| Compound | Symmetry | Method | Result |
|---|---|---|---|
| Au8In2Sn | Immm, #71 | r²SCAN | mean Bader atomic volume of gold 20.3 Å^3; mean Bader atomic volume of indium 17.6 Å^3; mean Bader atomic volume of tin 17.3 Å^3 |
| Sm4Pd4Si3 | C2/c, #15 | r²SCAN | free-carrier plasma frequency 1.96 eV; √⟨v_F²⟩ 2.43 ×10⁵ m/s; figure of merit ρ_0λ 34.2 ×10⁻¹⁶ Ω m²; smallest intraband plasma frequency 1.68 eV; maximum Drude plasma frequency 2.31 eV; product of resistivity and electron mean free path along the most favourable axis 27.0 ×10⁻¹⁶ Ω m² |